## short-circuited TiN(111)/Ga0.67Sc0.33N(0001)/TiN(111) capacitor with a wurtzite film and N-terminated electrodes, 8 cation planes thick, ordered alloy with zigzag chains of the rarer cation, rock-salt TiN strained to fit the film, abrupt single-domain model, planes counted from the interface that the polarization points away from
r2SCAN+rVV10 results
remark: not checked against measurements
plane-resolved DOS at E = E_F in cation plane no. 1: 0.017 per eV per cation
plane-resolved DOS at E = E_F in cation plane no. 2: 0.0027 per eV per cation
plane-resolved DOS at E = E_F in cation plane no. 3: 0.00060 per eV per cation
plane-resolved DOS at E = E_F in cation plane no. 4: 0.00015 per eV per cation
plane-resolved DOS at E = E_F in cation plane no. 5: 9.7e-05 per eV per cation
plane-resolved DOS at E = E_F in cation plane no. 6: 0.00042 per eV per cation

## Ru/o-Hf0.5Zr0.5O2/Ru stack in short circuit ((111)-oriented Pca2_1 film, (0001)-oriented metal), 6 cation planes thick, ordered alloy, hcp Ru strained to fit the film, abrupt single-domain model, polarization counted from cubic fluorite, with Ta in place of all the outermost cations and 1/2 O added for each outermost cation at its top interface, polarized away from the top interface, planes counted from the interface that the polarization points away from
r2SCAN+rVV10 results
remark: not checked against measurements
plane-resolved DOS at E = E_F in cation plane no. 1: 0.069 per eV per cation
plane-resolved DOS at E = E_F in cation plane no. 2: 0.0033 per eV per cation
plane-resolved DOS at E = E_F in cation plane no. 3: 0.00017 per eV per cation
plane-resolved DOS at E = E_F in cation plane no. 4: 0.00036 per eV per cation
plane-resolved DOS at E = E_F in cation plane no. 5: 0.0068 per eV per cation
plane-resolved DOS at E = E_F in cation plane no. 6: 0.13 per eV per cation

## Pt/o-HfO2/Pt stack in short circuit ((001)-oriented Pca2_1 film, (111)-oriented metal), 8 cation planes thick, fcc Pt strained to fit the film, abrupt single-domain model, polarization counted from cubic fluorite, planes counted from the interface that the polarization points away from
r2SCAN+rVV10 results
remark: not checked against measurements; the electrode is strained by up to 6.2%; an electrode reconstructed
plane-resolved DOS at E = E_F in cation plane no. 1: 0.047 per eV per cation
plane-resolved DOS at E = E_F in cation plane no. 2: 0.0030 per eV per cation
plane-resolved DOS at E = E_F in cation plane no. 3: 0.00023 per eV per cation
plane-resolved DOS at E = E_F in cation plane no. 4: 1.9e-05 per eV per cation
plane-resolved DOS at E = E_F in cation plane no. 5: 3.5e-05 per eV per cation
plane-resolved DOS at E = E_F in cation plane no. 6: 0.00039 per eV per cation

## Cu/o-Hf0.5Zr0.5O2/Cu stack in short circuit ((001)-oriented Pca2_1 film, (110)-oriented metal), 8 cation planes thick, ordered alloy, fcc Cu strained to fit the film, abrupt single-domain model, polarization counted from cubic fluorite, planes counted from the interface that the polarization points away from
r2SCAN+rVV10 results
remark: not checked against measurements
plane-resolved DOS at E = E_F in cation plane no. 1: 0.050 per eV per cation
plane-resolved DOS at E = E_F in cation plane no. 2: 0.0031 per eV per cation
plane-resolved DOS at E = E_F in cation plane no. 3: 0.00019 per eV per cation
plane-resolved DOS at E = E_F in cation plane no. 4: 1.9e-05 per eV per cation
plane-resolved DOS at E = E_F in cation plane no. 5: 5.1e-05 per eV per cation
plane-resolved DOS at E = E_F in cation plane no. 6: 0.00066 per eV per cation

## a shorted capacitor of wurtzite AlN (0001) between IrAl(110) electrodes, 8 cation planes thick, CsCl-type IrAl strained to fit the film, abrupt single-domain model, polarized from bottom to top, with one N moved from the film's outermost layer into the electrode at the bottom interface, one per 83 Å², neutral cell, planes counted from the interface that the polarization points away from
r2SCAN+rVV10 results
remark: not checked against measurements; the electrode is strained by up to 5.8%; an electrode reconstructed
plane-resolved DOS at E = E_F in cation plane no. 1: 0.0088 per eV per cation
plane-resolved DOS at E = E_F in cation plane no. 2: 0.00073 per eV per cation
plane-resolved DOS at E = E_F in cation plane no. 3: 6.3e-05 per eV per cation
plane-resolved DOS at E = E_F in cation plane no. 4: 1.3e-05 per eV per cation
plane-resolved DOS at E = E_F in cation plane no. 5: 3.5e-05 per eV per cation
plane-resolved DOS at E = E_F in cation plane no. 6: 0.00029 per eV per cation

## RhAl(110)/Pca2_1-HfO2(001)/RhAl(110) heterostructure under short-circuit boundary conditions, 8 cation planes thick, CsCl-type RhAl strained to fit the film, abrupt single-domain model, polarization counted from cubic fluorite, planes counted from the interface that the polarization points away from
r2SCAN+rVV10 results
remark: not checked against measurements
plane-resolved DOS at E = E_F in cation plane no. 1: 0.070 per eV per cation
plane-resolved DOS at E = E_F in cation plane no. 2: 0.0039 per eV per cation
plane-resolved DOS at E = E_F in cation plane no. 3: 0.00025 per eV per cation
plane-resolved DOS at E = E_F in cation plane no. 4: 1.9e-05 per eV per cation
plane-resolved DOS at E = E_F in cation plane no. 5: 2.8e-05 per eV per cation
plane-resolved DOS at E = E_F in cation plane no. 6: 0.00036 per eV per cation

## a shorted capacitor of tetragonal (P4mm) PbTiO3 (001) between Ir-ended IrAl(001) electrodes, 16 cation planes thick, ending in TiO2 below and PbO above, CsCl-type IrAl strained to fit the film, abrupt single-domain model, polarized away from the top interface, planes counted from the interface that the polarization points away from
r2SCAN+rVV10 results
remark: not checked against measurements; the electrode is strained by up to 8.3%
plane-resolved DOS at E = E_F in cation plane no. 1: 0.22 per eV per cation
plane-resolved DOS at E = E_F in cation plane no. 2: 0.072 per eV per cation
plane-resolved DOS at E = E_F in cation plane no. 3: 0.0089 per eV per cation
plane-resolved DOS at E = E_F in cation plane no. 4: 0.0036 per eV per cation
plane-resolved DOS at E = E_F in cation plane no. 5: 0.00048 per eV per cation
plane-resolved DOS at E = E_F in cation plane no. 6: 0.00026 per eV per cation

## a shorted capacitor of tetragonal (P4mm) KNbO3 (001) between NbO2-ended SrNbO3(001) electrodes, 17 cation planes thick, ending in KO, cubic perovskite SrNbO3 strained to fit the film, abrupt single-domain model, polarity named as it started, planes counted from the interface that the polarization points away from
r2SCAN+rVV10 results
remark: not checked against measurements; the film lost most of its polarization as it relaxed
plane-resolved DOS at E = E_F in cation plane no. 1: 0.0033 per eV per cation
plane-resolved DOS at E = E_F in cation plane no. 2: 0.45 per eV per cation
plane-resolved DOS at E = E_F in cation plane no. 3: 0.0052 per eV per cation
plane-resolved DOS at E = E_F in cation plane no. 4: 0.33 per eV per cation
plane-resolved DOS at E = E_F in cation plane no. 5: 0.0050 per eV per cation
plane-resolved DOS at E = E_F in cation plane no. 6: 0.42 per eV per cation

## RuAl(110)/Pca2_1-Hf0.5Zr0.5O2(001)/RuAl(110) heterostructure under short-circuit boundary conditions, 8 cation planes thick, ordered alloy, CsCl-type RuAl strained to fit the film, abrupt single-domain model, polarization counted from cubic fluorite, polarized from bottom to top, with one O vacancy in the outermost layer at the bottom interface, one per 79 Å², neutral cell, planes counted from the interface that the polarization points away from
r2SCAN+rVV10 results
remark: not checked against measurements
plane-resolved DOS at E = E_F in cation plane no. 1: 0.070 per eV per cation
plane-resolved DOS at E = E_F in cation plane no. 2: 0.0035 per eV per cation
plane-resolved DOS at E = E_F in cation plane no. 3: 0.00026 per eV per cation
plane-resolved DOS at E = E_F in cation plane no. 4: 1.9e-05 per eV per cation
plane-resolved DOS at E = E_F in cation plane no. 5: 3.6e-05 per eV per cation
plane-resolved DOS at E = E_F in cation plane no. 6: 0.00042 per eV per cation

## a shorted capacitor of polar (Pca21) Hf0.5Zr0.5O2 (001) between W(001) electrodes, 8 cation planes thick, ordered alloy, bcc W strained to fit the film, abrupt single-domain model, polarization counted from cubic fluorite, planes counted from the interface that the polarization points away from
r2SCAN+rVV10 results
remark: not checked against measurements; the electrode is strained by up to 5.2%
plane-resolved DOS at E = E_F in cation plane no. 1: 0.13 per eV per cation
plane-resolved DOS at E = E_F in cation plane no. 2: 0.0073 per eV per cation
plane-resolved DOS at E = E_F in cation plane no. 3: 0.00050 per eV per cation
plane-resolved DOS at E = E_F in cation plane no. 4: 4.7e-05 per eV per cation
plane-resolved DOS at E = E_F in cation plane no. 5: 5.1e-05 per eV per cation
plane-resolved DOS at E = E_F in cation plane no. 6: 0.00076 per eV per cation

## short-circuited Rh(001)/wurtzite AlN(0001)/Rh(001) capacitor, 8 cation planes thick, fcc Rh strained to fit the film, abrupt single-domain model, planes counted from the interface that the polarization points away from
r2SCAN+rVV10 results
remark: not checked against measurements
plane-resolved DOS at E = E_F in cation plane no. 1: 0.015 per eV per cation
plane-resolved DOS at E = E_F in cation plane no. 2: 0.0013 per eV per cation
plane-resolved DOS at E = E_F in cation plane no. 3: 0.00017 per eV per cation
plane-resolved DOS at E = E_F in cation plane no. 4: 3e-05 per eV per cation
plane-resolved DOS at E = E_F in cation plane no. 5: 8.7e-05 per eV per cation
plane-resolved DOS at E = E_F in cation plane no. 6: 0.00080 per eV per cation

## short-circuited Ir(110)/wurtzite Al0.67Sc0.33N(0001)/Ir(110) capacitor, 8 cation planes thick, ordered alloy with zigzag chains of the rarer cation, fcc Ir strained to fit the film, abrupt single-domain model, planes counted from the interface that the polarization points away from
r2SCAN+rVV10 results
remark: not checked against measurements
plane-resolved DOS at E = E_F in cation plane no. 1: 0.042 per eV per cation
plane-resolved DOS at E = E_F in cation plane no. 2: 0.0051 per eV per cation
plane-resolved DOS at E = E_F in cation plane no. 3: 0.00047 per eV per cation
plane-resolved DOS at E = E_F in cation plane no. 4: 0.00014 per eV per cation
plane-resolved DOS at E = E_F in cation plane no. 5: 0.00027 per eV per cation
plane-resolved DOS at E = E_F in cation plane no. 6: 0.0013 per eV per cation

## Mo/o-Hf0.5Zr0.5O2/Mo stack in short circuit ((001)-oriented Pca2_1 film, (110)-oriented metal), 8 cation planes thick, ordered alloy, at +1% biaxial strain, bcc Mo strained to fit the film, abrupt single-domain model, polarization counted from cubic fluorite, planes counted from the interface that the polarization points away from
r2SCAN+rVV10 results
remark: not checked against measurements
plane-resolved DOS at E = E_F in cation plane no. 1: 0.098 per eV per cation
plane-resolved DOS at E = E_F in cation plane no. 2: 0.0061 per eV per cation
plane-resolved DOS at E = E_F in cation plane no. 3: 0.00035 per eV per cation
plane-resolved DOS at E = E_F in cation plane no. 4: 3.3e-05 per eV per cation
plane-resolved DOS at E = E_F in cation plane no. 5: 7.6e-05 per eV per cation
plane-resolved DOS at E = E_F in cation plane no. 6: 0.0011 per eV per cation

## a shorted capacitor of polar (Pca21) HfO2 (001) between O-ended IrO2(100) electrodes, 8 cation planes thick, rutile IrO2 strained to fit the film, abrupt single-domain model, polarization counted from cubic fluorite, planes counted from the interface that the polarization points away from
r2SCAN+rVV10 results
remark: not checked against measurements; the electrode is strained by up to 5.1%; the film became distorted at an interface
plane-resolved DOS at E = E_F in cation plane no. 1: 0.063 per eV per cation
plane-resolved DOS at E = E_F in cation plane no. 2: 0.0039 per eV per cation
plane-resolved DOS at E = E_F in cation plane no. 3: 0.00050 per eV per cation
plane-resolved DOS at E = E_F in cation plane no. 4: 3.6e-05 per eV per cation
plane-resolved DOS at E = E_F in cation plane no. 5: 1.8e-05 per eV per cation
plane-resolved DOS at E = E_F in cation plane no. 6: 0.00017 per eV per cation

## short-circuited TaN(111)/Al0.75Y0.25N(0001)/TaN(111) capacitor with a wurtzite film and Ta-terminated electrodes, 8 cation planes thick, ordered alloy with zigzag chains of the rarer cation, rock-salt TaN strained to fit the film, abrupt single-domain model, planes counted from the interface that the polarization points away from
r2SCAN+rVV10 results
remark: not checked against measurements; the electrode is strained by up to 7.8%; an electrode reconstructed
plane-resolved DOS at E = E_F in cation plane no. 1: 0.051 per eV per cation
plane-resolved DOS at E = E_F in cation plane no. 2: 0.0037 per eV per cation
plane-resolved DOS at E = E_F in cation plane no. 3: 0.00060 per eV per cation
plane-resolved DOS at E = E_F in cation plane no. 4: 5.4e-05 per eV per cation
plane-resolved DOS at E = E_F in cation plane no. 5: 2.8e-05 per eV per cation
plane-resolved DOS at E = E_F in cation plane no. 6: 0.00027 per eV per cation

## P4mm PbTiO3(001) ferroelectric capacitor with VO2-terminated SrVO3(001) top and bottom electrodes in short circuit, 17 cation planes thick, ending in PbO, cubic perovskite SrVO3 strained to fit the film, abrupt single-domain model, planes counted from the interface that the polarization points away from
r2SCAN+rVV10 results
remark: not checked against measurements
plane-resolved DOS at E = E_F in cation plane no. 1: 0.013 per eV per cation
plane-resolved DOS at E = E_F in cation plane no. 2: 0.012 per eV per cation
plane-resolved DOS at E = E_F in cation plane no. 3: 0.00049 per eV per cation
plane-resolved DOS at E = E_F in cation plane no. 4: 0.00031 per eV per cation
plane-resolved DOS at E = E_F in cation plane no. 5: 2.2e-05 per eV per cation
plane-resolved DOS at E = E_F in cation plane no. 6: 1.1e-05 per eV per cation

## ferroelectric o-phase (Pca21) Hf0.5Zr0.5O2 (001) layer between two grounded O-terminated RuO2 (100) contacts, 8 cation planes thick, ordered alloy, rutile RuO2 strained to fit the film, abrupt single-domain model, polarization counted from cubic fluorite, polarized from bottom to top, with one O vacancy in the outermost layer at the bottom interface, one per 79 Å², neutral cell, planes counted from the interface that the polarization points away from
r2SCAN+rVV10 results
remark: not checked against measurements; the film became distorted at an interface
plane-resolved DOS at E = E_F in cation plane no. 1: 0.037 per eV per cation
plane-resolved DOS at E = E_F in cation plane no. 2: 0.0018 per eV per cation
plane-resolved DOS at E = E_F in cation plane no. 3: 0.00022 per eV per cation
plane-resolved DOS at E = E_F in cation plane no. 4: 1.6e-05 per eV per cation
plane-resolved DOS at E = E_F in cation plane no. 5: 1.4e-05 per eV per cation
plane-resolved DOS at E = E_F in cation plane no. 6: 0.00016 per eV per cation

## ferroelectric o-phase (Pca21) ZrO2 (001) layer between two grounded N-terminated VN (111) contacts, 8 cation planes thick, rock-salt VN strained to fit the film, abrupt single-domain model, polarization counted from cubic fluorite, planes counted from the interface that the polarization points away from
r2SCAN+rVV10 results
remark: not checked against measurements; the electrode is strained by up to 5.0%; an electrode reconstructed
plane-resolved DOS at E = E_F in cation plane no. 1: 0.0069 per eV per cation
plane-resolved DOS at E = E_F in cation plane no. 2: 0.00033 per eV per cation
plane-resolved DOS at E = E_F in cation plane no. 3: 2.2e-05 per eV per cation
plane-resolved DOS at E = E_F in cation plane no. 4: 1.9e-06 per eV per cation
plane-resolved DOS at E = E_F in cation plane no. 5: 9.1e-06 per eV per cation
plane-resolved DOS at E = E_F in cation plane no. 6: 0.00012 per eV per cation

## a shorted capacitor of tetragonal (P4mm) BaTiO3 (001) between Fe(001) electrodes, 17 cation planes thick, ending in TiO2, bcc Fe strained to fit the film, abrupt single-domain model, planes counted from the interface that the polarization points away from
r2SCAN+rVV10 results
remark: not checked against measurements
plane-resolved DOS at E = E_F in cation plane no. 1: 0.77 per eV per cation
plane-resolved DOS at E = E_F in cation plane no. 2: 0.0069 per eV per cation
plane-resolved DOS at E = E_F in cation plane no. 3: 0.085 per eV per cation
plane-resolved DOS at E = E_F in cation plane no. 4: 0.00096 per eV per cation
plane-resolved DOS at E = E_F in cation plane no. 5: 0.018 per eV per cation
plane-resolved DOS at E = E_F in cation plane no. 6: 0.00027 per eV per cation

## short-circuited Pt(111)/wurtzite Al0.67Sc0.33N(0001)/Pt(111) capacitor, 6 cation planes thick, ordered alloy with zigzag chains of the rarer cation, fcc Pt strained to fit the film, abrupt single-domain model, planes counted from the interface that the polarization points away from
r2SCAN+rVV10 results
remark: not checked against measurements
plane-resolved DOS at E = E_F in cation plane no. 1: 0.022 per eV per cation
plane-resolved DOS at E = E_F in cation plane no. 2: 0.0026 per eV per cation
plane-resolved DOS at E = E_F in cation plane no. 3: 0.00066 per eV per cation
plane-resolved DOS at E = E_F in cation plane no. 4: 0.00085 per eV per cation
plane-resolved DOS at E = E_F in cation plane no. 5: 0.0096 per eV per cation
plane-resolved DOS at E = E_F in cation plane no. 6: 0.017 per eV per cation

## Mo/o-HfO2/Mo stack in short circuit ((001)-oriented Pca2_1 film, (110)-oriented metal), 8 cation planes thick, bcc Mo strained to fit the film, abrupt single-domain model, polarization counted from cubic fluorite, planes counted from the interface that the polarization points away from
r2SCAN+rVV10 results
remark: not checked against measurements
plane-resolved DOS at E = E_F in cation plane no. 1: 0.097 per eV per cation
plane-resolved DOS at E = E_F in cation plane no. 2: 0.0056 per eV per cation
plane-resolved DOS at E = E_F in cation plane no. 3: 0.00028 per eV per cation
plane-resolved DOS at E = E_F in cation plane no. 4: 2.1e-05 per eV per cation
plane-resolved DOS at E = E_F in cation plane no. 5: 4.7e-05 per eV per cation
plane-resolved DOS at E = E_F in cation plane no. 6: 0.00067 per eV per cation

## WZ Al0.67Sc0.33N(0001) between (0001)-oriented ruthenium plates with no voltage across them, 8 cation planes thick, ordered alloy with zigzag chains of the rarer cation, hcp Ru strained to fit the film, abrupt single-domain model, planes counted from the interface that the polarization points away from
r2SCAN+rVV10 results
remark: not checked against measurements
plane-resolved DOS at E = E_F in cation plane no. 1: 0.027 per eV per cation
plane-resolved DOS at E = E_F in cation plane no. 2: 0.0027 per eV per cation
plane-resolved DOS at E = E_F in cation plane no. 3: 0.00035 per eV per cation
plane-resolved DOS at E = E_F in cation plane no. 4: 8e-05 per eV per cation
plane-resolved DOS at E = E_F in cation plane no. 5: 0.00032 per eV per cation
plane-resolved DOS at E = E_F in cation plane no. 6: 0.0012 per eV per cation

## shorted NbN/Hf0.5Zr0.5O2/NbN ferroelectric capacitor (Pca21 film, all layers (001)-oriented), 8 cation planes thick, ordered alloy, rock-salt NbN strained to fit the film, abrupt single-domain model, polarization counted from cubic fluorite, planes counted from the interface that the polarization points away from
r2SCAN+rVV10 results
remark: not checked against measurements; the electrode is strained by up to 6.6%; the film became distorted at an interface
plane-resolved DOS at E = E_F in cation plane no. 1: 0.018 per eV per cation
plane-resolved DOS at E = E_F in cation plane no. 2: 0.00070 per eV per cation
plane-resolved DOS at E = E_F in cation plane no. 3: 5e-05 per eV per cation
plane-resolved DOS at E = E_F in cation plane no. 4: 8.2e-06 per eV per cation
plane-resolved DOS at E = E_F in cation plane no. 5: 4.2e-05 per eV per cation
plane-resolved DOS at E = E_F in cation plane no. 6: 0.00048 per eV per cation

## short-circuited TiC(111)/AlN(0001)/TiC(111) capacitor with a wurtzite film and Ti-terminated electrodes, 8 cation planes thick, rock-salt TiC strained to fit the film, abrupt single-domain model, planes counted from the interface that the polarization points away from
r2SCAN+rVV10 results
remark: not checked against measurements
plane-resolved DOS at E = E_F in cation plane no. 1: 0.0081 per eV per cation
plane-resolved DOS at E = E_F in cation plane no. 2: 0.00057 per eV per cation
plane-resolved DOS at E = E_F in cation plane no. 3: 5.5e-05 per eV per cation
plane-resolved DOS at E = E_F in cation plane no. 4: 9e-06 per eV per cation
plane-resolved DOS at E = E_F in cation plane no. 5: 3.5e-05 per eV per cation
plane-resolved DOS at E = E_F in cation plane no. 6: 0.00055 per eV per cation

## P4mm PbTiO3(001) ferroelectric capacitor with IrO2-terminated SrIrO3(001) top and bottom electrodes in short circuit, 17 cation planes thick, ending in PbO, cubic perovskite SrIrO3 strained to fit the film, abrupt single-domain model, planes counted from the interface that the polarization points away from
r2SCAN+rVV10 results
remark: not checked against measurements
plane-resolved DOS at E = E_F in cation plane no. 1: 0.063 per eV per cation
plane-resolved DOS at E = E_F in cation plane no. 2: 0.0074 per eV per cation
plane-resolved DOS at E = E_F in cation plane no. 3: 0.0023 per eV per cation
plane-resolved DOS at E = E_F in cation plane no. 4: 0.00049 per eV per cation
plane-resolved DOS at E = E_F in cation plane no. 5: 5.3e-05 per eV per cation
plane-resolved DOS at E = E_F in cation plane no. 6: 1.3e-05 per eV per cation

## a shorted capacitor of polar (Pca21) ZrO2 (001) between Ti-ended TiN(111) electrodes, 4 cation planes thick, rock-salt TiN strained to fit the film, abrupt single-domain model, polarization counted from cubic fluorite, polarity named as it started, planes counted from the interface that the polarization points away from
r2SCAN+rVV10 results
remark: not checked against measurements; the film distorted out of its phase
plane-resolved DOS at E = E_F in cation plane no. 1: 0.22 per eV per cation
plane-resolved DOS at E = E_F in cation plane no. 2: 0.026 per eV per cation
plane-resolved DOS at E = E_F in cation plane no. 3: 0.055 per eV per cation
plane-resolved DOS at E = E_F in cation plane no. 4: 0.34 per eV per cation

## a shorted capacitor of wurtzite Al0.75Y0.25N (0001) between Si-ended NiSi2(111) electrodes, 8 cation planes thick, ordered alloy with zigzag chains of the rarer cation, fluorite-type NiSi2 strained to fit the film, abrupt single-domain model, planes counted from the interface that the polarization points away from
r2SCAN+rVV10 results
remark: not checked against measurements
plane-resolved DOS at E = E_F in cation plane no. 1: 0.0082 per eV per cation
plane-resolved DOS at E = E_F in cation plane no. 2: 0.0035 per eV per cation
plane-resolved DOS at E = E_F in cation plane no. 3: 0.00028 per eV per cation
plane-resolved DOS at E = E_F in cation plane no. 4: 9e-05 per eV per cation
plane-resolved DOS at E = E_F in cation plane no. 5: 4.3e-05 per eV per cation
plane-resolved DOS at E = E_F in cation plane no. 6: 0.00027 per eV per cation

## P4mm PbTiO3(001) ferroelectric capacitor with SrO-terminated SrRuO3(001) top and bottom electrodes in short circuit, 17 cation planes thick, ending in TiO2, cubic perovskite SrRuO3 strained to fit the film, abrupt single-domain model, planes counted from the interface that the polarization points away from
r2SCAN+rVV10 results
remark: not checked against measurements
plane-resolved DOS at E = E_F in cation plane no. 1: 0.011 per eV per cation
plane-resolved DOS at E = E_F in cation plane no. 2: 0.0019 per eV per cation
plane-resolved DOS at E = E_F in cation plane no. 3: 0.00020 per eV per cation
plane-resolved DOS at E = E_F in cation plane no. 4: 6e-05 per eV per cation
plane-resolved DOS at E = E_F in cation plane no. 5: 1.1e-05 per eV per cation
plane-resolved DOS at E = E_F in cation plane no. 6: 1.5e-06 per eV per cation

## short-circuited NiSi2(111)/GaN(0001)/NiSi2(111) capacitor with a wurtzite film and Si-terminated electrodes, 8 cation planes thick, fluorite-type NiSi2 strained to fit the film, abrupt single-domain model, planes counted from the interface that the polarization points away from
r2SCAN+rVV10 results
remark: not checked against measurements
plane-resolved DOS at E = E_F in cation plane no. 1: 0.015 per eV per cation
plane-resolved DOS at E = E_F in cation plane no. 2: 0.0026 per eV per cation
plane-resolved DOS at E = E_F in cation plane no. 3: 0.00044 per eV per cation
plane-resolved DOS at E = E_F in cation plane no. 4: 0.00012 per eV per cation
plane-resolved DOS at E = E_F in cation plane no. 5: 0.00019 per eV per cation
plane-resolved DOS at E = E_F in cation plane no. 6: 0.00094 per eV per cation

## W/o-ZrO2/W stack in short circuit ((001)-oriented Pca2_1 film, (110)-oriented metal), 4 cation planes thick, bcc W strained to fit the film, abrupt single-domain model, polarization counted from cubic fluorite, planes counted from the interface that the polarization points away from
r2SCAN+rVV10 results
remark: not checked against measurements
plane-resolved DOS at E = E_F in cation plane no. 1: 0.087 per eV per cation
plane-resolved DOS at E = E_F in cation plane no. 2: 0.0060 per eV per cation
plane-resolved DOS at E = E_F in cation plane no. 3: 0.0083 per eV per cation
plane-resolved DOS at E = E_F in cation plane no. 4: 0.19 per eV per cation

## P4mm BaTiO3(001) ferroelectric capacitor with SrO-terminated SrRuO3(001) top and bottom electrodes in short circuit, 21 cation planes thick, ending in TiO2, cubic perovskite SrRuO3 strained to fit the film, abrupt single-domain model, planes counted from the interface that the polarization points away from
r2SCAN+rVV10 results
remark: not checked against measurements
plane-resolved DOS at E = E_F in cation plane no. 1: 0.041 per eV per cation
plane-resolved DOS at E = E_F in cation plane no. 2: 0.0016 per eV per cation
plane-resolved DOS at E = E_F in cation plane no. 3: 0.0014 per eV per cation
plane-resolved DOS at E = E_F in cation plane no. 4: 3.5e-05 per eV per cation
plane-resolved DOS at E = E_F in cation plane no. 5: 6.2e-05 per eV per cation
plane-resolved DOS at E = E_F in cation plane no. 6: 1.2e-06 per eV per cation

## polar tetragonal (P4mm) BaTiO3(001) slab between the (001) faces of two short-circuited silver electrodes, 17 cation planes thick, ending in TiO2, fcc Ag strained to fit the film, abrupt single-domain model, planes counted from the interface that the polarization points away from
r2SCAN+rVV10 results
remark: not checked against measurements
plane-resolved DOS at E = E_F in cation plane no. 1: 0.070 per eV per cation
plane-resolved DOS at E = E_F in cation plane no. 2: 0.0031 per eV per cation
plane-resolved DOS at E = E_F in cation plane no. 3: 0.065 per eV per cation
plane-resolved DOS at E = E_F in cation plane no. 4: 0.0012 per eV per cation
plane-resolved DOS at E = E_F in cation plane no. 5: 0.13 per eV per cation
plane-resolved DOS at E = E_F in cation plane no. 6: 0.0022 per eV per cation